Calculated properties

1. Pb2MgCaP4 [Aem2]: GGA-PBEsol DOS near E_F (about ±0.4 eV) 0.149 states/eV per atom, energy relative to the ordered I-4 structure 18.37 meV per atom
2. Al4Pt6CaSr [P6/mmm], lattice fixed to that of SrCaPt6Ga4: r²SCAN (remark: doubtful) DOS near E_F (about ±0.4 eV) 0.252 states/eV per atom
3. Pd3V [Fmmm], +1% isotropic strain within the (001) plane: GGA-PBEsol DOS near E_F (about ±0.4 eV) 0.859 states/eV per atom, maximum local spin moment 0.840 μB, energy difference ΔE with respect to the unstrained lattice 2.158 meV per atom, ⟨σ_∥⟩ (tension positive) 2.554 GPa
4. TaHfTeSSe2 [Pm], +1.2% isotropic strain within the (001) plane: r2SCAN+rVV10+SOC DOS near E_F (about ±0.4 eV) 0.453 states/eV per atom